crystal  symmetry  method  remark  mean electron effective mass [electron masses]
Pb2AlNbO6  P4/mmm  PBEsol  doubtful  0.41